DFT-HSE06 predicts that Sr$_{3}$Ga$_{3}$Ge$_{2}$TaO$_{14}$ (P321) has an electron effective mass m* of 0.44 m0.